Computed values

gas-phase ligand-exchange reaction NbF₅ + AlH(CH₃)₂ → NbHF₄ + Al(CH₃)₂F by ωB97X-D3(BJ) -> reaction entropy ΔS_r (298 K, 1 bar) 12.9 J/(mol K), zero-point energy correction to the reaction enthalpy 4.1 kJ mol⁻¹
In₂PtBa in Cmcm, after r2SCAN structural relaxation, unit cell with a < c < b by HSE06 -> Sharvin conductance per unit area through the (111) plane 0.334 ×10¹⁵ S/m²
ZrO₂ glass, one Ar atom, at the minimum-energy site of one simulation cell, centre 2.24 Å from the closest atom of the guest-free glass, closest contact Ar···O = 2.59 Å by rev-vdW-DF2 on r2SCAN+rVV10 geometries (remark: not checked against measurements; a learned potential made the glass) -> gas insertion energy E_ins (w.r.t. the free gas, negative for binding) 1.28 eV
gaseous InH2(OH), name: dihydrido(hydroxo)indium by ωB97M-V//ωB97X-D3(BJ) -> O 2p contribution to the orbital from which the electron is removed in vertical ionisation 57 %, H 1s contribution to the orbital from which the electron is removed in vertical ionisation 30 %, In 5p contribution to the orbital from which the electron is removed in vertical ionisation 8 %, root-mean-square radius of the orbital emptied on vertical ionisation 1.8 angstrom
AlCu in C2/m, complex of one Al atom on an Cu site and one Cu vacancy, unit cell angle β = 125° by PBEsol (remark: the same calculation in r2SCAN missed its lab check on diffusion in compounds; a lower path may exist; the path runs obliquely to this direction) -> migration barrier along c 1.45 eV, activation enthalpy for diffusion parallel to c, ΔH_f + ΔH_m, at stoichiometry and 300 °C 2.24 eV, migration energy along c, referenced to the lowest-energy metastable state on the migration path 1.36 eV
amorphous indium-zinc oxide (5:1 In:Zn), O atom (bonded to 4 In; 3.22 Å from the defect) at an O vacancy (charge +2; the missing O was bonded to 3 In; nearest metals In at 2.0 Å, In at 2.3 Å, In at 2.7 Å, In at 3.2 Å and In at 3.3 Å) by LAK on r2SCAN geometries (remark: such values missed their lab check; a learned potential made the glass) -> ¹⁷O quadrupolar coupling constant C_Q -2.91 MHz
InGaZnO₄ in the amorphous phase, O atom (bonded to 1 In, 1 Ga and 1 Zn; 3.44 Å from the defect) at an O vacancy (charge +2; the missing O was bonded to 2 In and 2 Zn; nearest metals Zn at 2.2 Å, In at 2.3 Å, In at 2.4 Å, Zn at 2.5 Å and Zn at 3.4 Å) by HSE06 on r2SCAN geometries (remark: such values missed their lab check; a learned potential made the glass) -> ¹⁷O quadrupolar coupling constant C_Q 5.76 MHz
gaseous Zn(C2H5)(acac), 10 Pa in 100 Pa of N2, acac: acetylacetonate by unimolecular rate theory on ωB97M(2)//PBE0-D3(BJ) (remark: the same calculation in ωB97M-V missed its lab check on main-group rates) -> log10 of the total first-order rate constant for one-step unimolecular decomposition, in s⁻¹, at 100 °C -15.9, log10 of the total first-order rate constant for one-step unimolecular decomposition, in s⁻¹, at 200 °C -9.9, log10 of the total first-order rate constant for one-step unimolecular decomposition, in s⁻¹, at 300 °C -5.9, log10 of the total first-order rate constant for one-step unimolecular decomposition, in s⁻¹, at 400 °C -2.7, decomposition temperature at a total one-step unimolecular rate of 0.01 s⁻¹ 420 °C
monoclinic (P21/c) Hf0.5Zr0.5O2 with Mg on 6.25% of the cation sites and compensating vacancies on 3.12% of the O sites, stress-free, one quasi-random Hf15Zr15Mg2O62 cell by r2SCAN+rVV10 -> effective coordination number around O 3.4, average bond length of O 2.127 angstrom
the hcp Ru(0001) / bcc Mo(110) junction, listed from the bottom up, matched at 12:11 surface cells, strained by up to 2%, each crystal's close-packed rows turned from the last one's by 14° by r2SCAN (remark: an idealized interface) -> interplanar spacing across the interface between the lower Ru and upper Mo crystals 2.27 angstrom, minimum Ru-Mo distance between the bottom Ru layer and the top Mo layer 2.44 angstrom
zirconium-doped R3m InGaZnO₄ with a dopant concentration of 1.4×10²¹ cm⁻³ (11.1% of the zinc sites), non-SOC calculation, crystal with distinct Ga and Zn layers, ordered array of charge-neutral dopants, undoped lattice constants from r2SCAN by r2SCAN (remark: not checked against measurements) -> doped-to-undoped band velocity ratio at the Fermi surface, corrected for supercell band folding 1, spectral weight retained by the unfolded band at E_F 96 %, fraction of the band's weight on zirconium at the Fermi surface 0.9 %, host band weight on the substitution site before doping (at the Fermi surface) 1.1 %
MoOBr₃ adsorbed on the Mo(111) surface by rev-vdW-DF2 (remark: this method missed its lab check on binding energies; some starts fell apart, so it may be short-lived) -> Gibbs adsorption energy within the harmonic approximation at 200 °C and 10 Pa -4.15 eV, Gibbs adsorption energy within the harmonic approximation at 300 °C and 10 Pa -3.84 eV, Gibbs adsorption energy within the harmonic approximation at 400 °C and 10 Pa -3.55 eV
SiOCH model surface of methylated a-SiO₂ (2.8 Si-CH₃/nm², 1.4 OH/nm²), reaction C2H3O2* + H2O → AcOH + OH* at a full inhibitor layer of acetic acid (bound by AcOH + OH* → C2H3O2* + H2O; 0.7 per nm²), surface cell area 1.45 nm² by r2SCAN+rVV10 (remark: one patch of a glass that a learned potential made; the slab may have a lower form) -> transition-state Bader charge of the reacting Si atom 3.36 e, transition-state Bader charge of the reacting H atom 0.66 e
an O vacancy near the interface of nitrided SiO2 on the polar faces of 4H-SiC, 5.4 Å into the amorphous SiO2 from interface 2, the C face, (000-1), of 4H-SiC against nitrided SiO2, at a site bonded to 2 Si by HSE06 (remark: one site in one model; a lower state of another sort isn't counted; not converged with the cell's size; this method missed its lab check; includes rebonding) -> 1D configuration coordinate offset ΔQ, charge states +2/0 9.8 amu^½ Å
bare Ru(0001), tricarbonyl(trimethylenemethane)ruthenium adsorbed on a full inhibitor layer of benzenethiol (bound by PhSH → C6H5* + S* + ½ H2; 1.9 per nm²), 1.57 nm² cell, gas at 10 Pa by transition-state theory on rev-vdW-DF2//r2SCAN+rVV10 (remark: not checked against measurements; it binds more strongly between the inhibitors; rates may be too high at low temperature; with estimated vibrations) -> log10(θ) at adsorption-desorption equilibrium for the intact molecule, 250 °C, reactions ignored -9.4
gas-phase reaction SiH3(NSi2H6) + H2O → SiH2(NSi2H6)(OH) + H2, NSi2H6: disilylamido by CCSD(T)//PBE0-D3(BJ) -> reaction enthalpy ΔH_r at T = 298 K -95.8 kJ mol⁻¹